Simulation summary

The (100) surface plane of tetragonal IrCuZnGa in I-4m2, No. 119 (9.5-Å-thick slab) was studied in TM (remark: doubtful: it includes the strain energy of another functional's geometry), where its surface energy equals 2.02 J/m2. The (100) surface plane of tetragonal ScCuOS in P4/nmm, No. 129 (12.6-Å-thick slab) was studied in HSE (remark: doubtful: it includes the strain energy of another functional's geometry), where its surface energy equals 0.94 J/m2. The (100) surface plane of orthorhombic MgZnO2 in Pna21, No. 33 (14.1-Å-thick slab) was studied in PBEsol+D3 (remark: doubtful: it includes the strain energy of another functional's geometry), where its surface energy equals 1.62 J/m2. Within GGA-PBEsol, the (001) surface plane of cubic Bi5Se8 in F-43m, No. 216 (17.9-Å-thick slab) is found to have a surface energy of 0.16 J/m2. The (100) surface plane of monoclinic Cu8Al3 in C2/m, No. 12 (4.0-Å-thick slab) was studied in HSE (remark: doubtful: it includes the strain energy of another functional's geometry), where its surface energy equals 1.67 J/m2. Within rev-vdW-DF2, the (100) surface of Mg2ZnSSe2 in Cmc21 (12.3 Å film) (remark: doubtful: it includes the strain energy of another functional's geometry) is found to have a surface energy of 0.56 J/m2. Within mBEEF, the (10-10) surface plane of hexagonal Mg3Pd2Ag3 in P-62m, No. 189 (6.3-Å-thick slab) (remark: doubtful: it includes the strain energy of another functional's geometry) is found to have a surface energy of 1.18 J/m2. The (100) surface plane of orthorhombic V4NiGa in Cmmm, No. 65 (7.8-Å-thick slab) was studied in PET-OMAD-S (machine-learned potential), where its surface energy equals 2.25 J/m2. Within PET-OMat-S (machine-learned potential), the (11-20) surface plane of rhombohedral Ti2RhNiSb2 in R3m, No. 160 (4.2-Å-thick slab) is found to have a surface energy of 1.30 J/m2. Within HSE, the (11-20) surface plane of trigonal Sc2HfIr2 in P-3m1, No. 164 (4.5-Å-thick slab) (remark: doubtful: it includes the strain energy of another functional's geometry) is found to have a surface energy of 1.71 J/m2. The (10-10) surface plane of rhombohedral Mg4Au3In in R-3m, No. 166 (6.8-Å-thick slab) was studied in vdW-DF-C09 (remark: doubtful: it includes the strain energy of another functional's geometry), where its surface energy equals 1.27 J/m2. Within r²SCAN+rVV10, the (110) surface plane of orthorhombic MgCdS2 in Pmc21, No. 26 (14.1-Å-thick slab) is found to have a surface energy of 0.63 J/m2.